Calculated properties

Within HSE06, TlSe-type InGaSe2 (I4/mcm, no. 140) (biaxially strained by +1.2% in the (001) plane) is found to have a computed band gap of 0.3 eV.